Computed values

Crystal & System & Functional & Remark & Momentum-transfer cross section at 100 eV [Å²] & Momentum-transfer cross section at 300 eV [Å²] & Momentum-transfer cross section at 1000 eV [Å²] & Momentum-transfer cross section at 3000 eV [Å²] \\
\hline
isolated neutral Sn–La diatomic system & lowest electronic state found, classical scattering, repulsive part of the potential, vs. center-of-mass energy & scalar-relativistic LDA & not checked against measurements & 5.97 & 3.73 & 2.09 & 1.12 \\
isolated neutral Sc–Cu diatomic system & lowest electronic state found, classical scattering, repulsive part of the potential, vs. center-of-mass energy & scalar-relativistic CCSD(T) & not checked against measurements; less sure, as one determinant describes the pair poorly & 3.20 & 1.91 & 1.02 & 0.520 \\